First-principles data

Ta4CoNi (Cmme), (1+1) SL; r²SCAN; mean nearest-neighbour (NN) distance of cobalt for a coordination number of 10: 2.569 angstrom
CoRhIn4 (Pmmm), (2+2) SL; r²SCAN; mean nearest-neighbour (NN) distance of cobalt for a coordination number of 10: 2.736 angstrom